Calculated properties

## 2H-WSe2, +1.5% [11-20]/[0001] shear strain
rVV10 results
lowest optical phonon at the zone centre (negative if imaginary): 20.47 cm⁻¹

## Cd3Ga3As3SeS2 [Cm]
SevenNet-0 (machine-learned potential) results
lowest optical phonon at the zone centre (negative if imaginary): 45.87 cm⁻¹

## Ba2ReH7 [Cm], +0.8% (001) biaxial strain
DFT (r2SCAN) results
lowest optical phonon at the zone centre (negative if imaginary): -45.12 cm⁻¹
mean electronic relative permittivity: 4.165
long-wavelength refractive index (mean over directions): 2.041

## CdSnSTe [Pmm2]
PET-OMAD-S (machine-learned potential) results
lowest optical phonon at the zone centre (negative if imaginary): 48.26 cm⁻¹

## Cu2Au2Ag [C2/c]
EAM (force field) results
lowest optical phonon at the zone centre (negative if imaginary): 45.90 cm⁻¹

## SnGeSe4 [C2/m], +0.75% (100) biaxial strain
r²SCAN+D3(BJ) results
lowest optical phonon at the zone centre (negative if imaginary): 69.57 cm⁻¹

## In3GaSbAs3 [Amm2]
SOGGA11 results
lowest optical phonon at the zone centre (negative if imaginary): 14.76 cm⁻¹

## Rb2VMnF6 [Fm-3m]
DFT (r2SCAN) results
lowest optical phonon at the zone centre (negative if imaginary): 96.49 cm⁻¹

## RhCoP [F-43m]
DFT (r2SCAN) results
lowest optical phonon at the zone centre (negative if imaginary): 271.9 cm⁻¹

## Ti2Ni2Si [Immm]
PET-OMat-S (machine-learned potential) results
lowest optical phonon at the zone centre (negative if imaginary): 141.8 cm⁻¹

## BeCd2S2Se [Imm2]
PET-MAD-S 1.6 (machine-learned potential) results
lowest optical phonon at the zone centre (negative if imaginary): 45.45 cm⁻¹

## Ca2Ag3Sn [R-3m]
DFT (PBEsol) results
lowest optical phonon at the zone centre (negative if imaginary): 63.87 cm⁻¹
resistivity from phonons at 300 K (in the basal plane): 23.27 μΩ cm
resistivity from phonons at 300 K (along c): 14.15 μΩ cm
electron-phonon coupling constant λ: 0.336
electrons' mean free path at 300 K: 8.996 nm

## SrIrZn2 [R3m]
HSE12s results
lowest optical phonon at the zone centre (negative if imaginary): 64.91 cm⁻¹

## VNi [Cmmm], cell parameters taken from VRh
DFT (PBEsol) results
lowest optical phonon at the zone centre (negative if imaginary): 66.90 cm⁻¹

## Bi2O2Se [I4/mmm], biaxially strained by +3% in the (100) plane, cell otherwise fixed
DFT (r2SCAN) results
lowest optical phonon at the zone centre (negative if imaginary): -65.21 cm⁻¹

## Ag4AuSn [C2]
DFT (PBEsol) results
lowest optical phonon at the zone centre (negative if imaginary): 60.69 cm⁻¹